HSE06 predicts that a (10-10)-oriented MnCoGe surface [P63/mmc, #194] (film thickness 3.5 Å) (remark: doubtful: it includes the strain energy of another functional's geometry) has a surface energy γ of 1.31 J/m².

SCAN+rVV10 gives the (11-20) surface of SrSnTeO6 [P312] (8.0 Å film) (remark: doubtful: it includes the strain energy of another functional's geometry) a surface energy γ of 1.52 J/m².

GGA-PBEsol predicts that the (100) surface of Na2AgAsS4 [I-4] (3.5 Å film) has a surface energy γ of 0.23 J/m².

TM gives a (0 0 1)-oriented Au3Cu2 surface [Immm, #71] (film thickness 22.5 Å) (remark: doubtful: it includes the strain energy of another functional's geometry) a surface energy γ of 1.50 J/m². Experiment gives Cu0.4Au0.6 (alloy) a mean surface energy of 0.91 J/m² (1123 K).

PET-OMat-S (machine-learned potential) predicts that a (1 1 0)-oriented Ni3CuAl2 surface [P4/mmm, #123] (film thickness 8.2 Å) has a surface energy γ of 1.64 J/m².

GGA-PBEsol gives the (10-11) surface of BaCaBiBr [R-3m] (9.0 Å film) a surface energy γ of 0.46 J/m².

LDA gives a (1 1 0)-oriented Ta3V surface [Fm-3m, #225] (film thickness 9.1 Å) a surface energy γ of 2.83 J/m².

HSE06 predicts that the (100) surface of TaPd8 [I4/mmm] (8.2 Å film) (remark: doubtful: it includes the strain energy of another functional's geometry) has a surface energy γ of 1.79 J/m².

r²SCAN gives a (0 1 0)-oriented RuBiAs surface [P21/c, #14] (film thickness 9.7 Å) a surface energy γ of 0.90 J/m².

HSE06 gives a (0 1 0)-oriented SnSi3CGe3 surface [Amm2, #38] (film thickness 8.2 Å) (remark: doubtful: it includes the strain energy of another functional's geometry) a surface energy γ of 0.41 J/m².

LDA predicts that a (0 1 0)-oriented Bi3AsTe3 surface [P21/m, #11] (film thickness 6.5 Å) (remark: doubtful: it includes the strain energy of another functional's geometry) has a surface energy γ of 0.47 J/m².

GGA-PBEsol gives a (1 0 1)-oriented ScNi2Cu4 surface [I4/mmm, #139] (film thickness 3.7 Å) a surface energy γ of 2.04 J/m².

GGA-PBEsol predicts that the (11-20) surface of CaPdCuGa [R3m] (17.1 Å film) has a surface energy γ of 1.18 J/m².

r2SCAN+D4 predicts that a (1 1 0)-oriented Cs2Zn2STe2 surface [C2/m, #12] (film thickness 8.2 Å) has a surface energy γ of 0.25 J/m².

EAM (force field) predicts that a (1 1 0)-oriented PdAuAgCu surface [P4mm, #99] (film thickness 6.1 Å) has a surface energy γ of 1.29 J/m².

LDA predicts that a (1 1 0)-oriented YMn4Si2 surface [Cmmm, #65] (film thickness 14.7 Å) (remark: doubtful: it includes the strain energy of another functional's geometry) has a surface energy γ of 2.81 J/m².

r²SCAN predicts that a (0 1 0)-oriented Sr4O3F2 surface [C2/m, #12] (film thickness 3.6 Å) has a surface energy γ of 0.86 J/m².

SevenNet-l3i5 (machine-learned potential) predicts that a (11-20)-oriented PdTe surface [R3m, #160] (film thickness 11.0 Å) has a surface energy γ of 0.28 J/m².

PET-OMat-S (machine-learned potential) predicts that a (11-20)-oriented ordered Cd0.25Zn0.75Te surface [R3m, #160] (film thickness 8.7 Å) has a surface energy γ of 0.20 J/m².

r²SCAN gives a (1 0 1)-oriented UCuSb2 surface [P4/nmm, #129] (film thickness 7.8 Å) a surface energy γ of 0.71 J/m².

GGA-PBEsol predicts that the (100) surface of RuCrO4 [Cmmm] (12.6 Å film) (remark: doubtful) has a surface energy γ of 1.24 J/m².

HSE06 predicts that the (001) surface of NbPt2Pd6 [C2/m] (11.8 Å film) (remark: doubtful: it includes the strain energy of another functional's geometry) has a surface energy γ of 1.47 J/m².

r2SCAN+SOC predicts that the (100) surface of Au2Ag [Pnma] (8.7 Å film) has a surface energy γ of 1.15 J/m².

PET-OMat-S (machine-learned potential) predicts that the (110) surface of RuIr4Co3 [P4/mmm] (9.3 Å film) has a surface energy γ of 2.79 J/m².